r²SCAN gives LuFeCo (space group Imma) an rms Fermi velocity of 4.07 10⁵ m/s, a plasma energy along the a direction of 3.55 eV, a ħω_p,b of 4.07 eV and a c-axis plasma energy ħω_p of 3.56 eV.

r²SCAN predicts that hexagonal ordered Zr$_{0.5}$Ti$_{0.5}$Ni$_{3}$ (space group P6$_{3}$/mmc) has an rms Fermi velocity of 3.70 10⁵ m/s, a plasma energy along the a direction of 2.43 eV, a ħω_p,b of 2.43 eV and a c-axis plasma energy ħω_p of 2.47 eV.

r²SCAN predicts that cubic cobalt aluminide (space group P2$_{1}$3) has an rms Fermi velocity of 1.75 10⁵ m/s, a plasma energy along the a direction of 1.91 eV, a ħω_p,b of 1.91 eV and a c-axis plasma energy ħω_p of 1.91 eV.

r²SCAN predicts that orthorhombic intermetallic Ni$_{5}$Al$_{6}$ (space group Immm) has an rms Fermi velocity of 5.42 10⁵ m/s.

r²SCAN gives tetragonal intermetallic Ta$_{3}$Mo$_{2}$Ni$_{4}$ (space group I4/mmm) an rms Fermi velocity of 4.12 10⁵ m/s, a plasma energy along the a direction of 4.36 eV, a ħω_p,b of 4.36 eV and a c-axis plasma energy ħω_p of 2.30 eV.

r²SCAN gives ScNi5 (space group F-43m) an rms Fermi velocity of 2.16 10⁵ m/s, a plasma energy along the a direction of 3.24 eV, a ħω_p,b of 3.24 eV and a c-axis plasma energy ħω_p of 3.24 eV.

r²SCAN gives cubic intermetallic ZrNi$_{4}$Cu (space group F-43m) an rms Fermi velocity of 3.44 10⁵ m/s, a plasma energy along the a direction of 3.81 eV, a ħω_p,b of 3.81 eV and a c-axis plasma energy ħω_p of 3.81 eV.

r²SCAN gives tetragonal intermetallic Os$_{2}$Al$_{3}$ (space group I4/mmm) an rms Fermi velocity of 5.99 10⁵ m/s, a plasma energy along the a direction of 5.15 eV, a ħω_p,b of 5.15 eV and a c-axis plasma energy ħω_p of 2.54 eV.

r²SCAN gives orthorhombic ordered Fe$_{2}$Ga$_{0.5}$Al$_{2.5}$ (space group Pmmm) an rms Fermi velocity of 2.57 10⁵ m/s, a plasma energy along the a direction of 2.02 eV, a ħω_p,b of 2.75 eV and a c-axis plasma energy ħω_p of 1.75 eV.

r²SCAN gives orthorhombic intermetallic Ac$_{2}$Al$_{9}$ (space group Cmcm) an rms Fermi velocity of 5.71 10⁵ m/s, a plasma energy along the a direction of 4.25 eV, a ħω_p,b of 2.24 eV and a c-axis plasma energy ħω_p of 4.71 eV.

r²SCAN gives CaCu5-type lanthanum pentanickel (space group P6/mmm) an rms Fermi velocity of 3.45 10⁵ m/s, a plasma energy along the a direction of 3.68 eV, a ħω_p,b of 3.68 eV and a c-axis plasma energy ħω_p of 4.43 eV.

r²SCAN gives B2 ruthenium aluminide an rms Fermi velocity of 6.50 10⁵ m/s, a plasma energy along the a direction of 8.03 eV, a ħω_p,b of 8.03 eV and a c-axis plasma energy ħω_p of 8.03 eV.